DFT results

[HSE06] Sn₂BaS₃ in P2₁/m: calculated minimum direct band gap = 1.85 eV
[r2SCAN+U] V₃Mg₂O₈ in P6₃mc: calculated minimum direct band gap = 0.94 eV
[r2SCAN+rVV10] BeZn₃Te₄ in P-43m: calculated minimum direct band gap = 2.31 eV
[HSE06] hexagonal yttria in P-3m1: calculated minimum direct band gap = 6.03 eV, calculated band gap with SOC = 5.74 eV; vs experiment: Y2O3 (Ia-3): band gap 5.7 eV; Y2O3 (cubic, Ia-3): band gap 5.6 eV
[r2SCAN+rVV10] K3TiSe3 in P21/c: calculated minimum direct band gap = 0.84 eV
[HSE06] ordered Mg₀.₂Hg₀.₈Te in I-4m2: calculated minimum direct band gap = 0.44 eV
[r2SCANh] NbRbS₅ in P2₁/c: calculated minimum direct band gap = 2.27 eV, calculated band gap with SOC = 2.22 eV, density = 3.19 g/cc, energy relative to competing phases = -2 meV/atom
[r2SCAN+U] stranskiite (CuZn₂As₂O₈): calculated minimum direct band gap = 2.35 eV, calculated band gap with SOC = 2.32 eV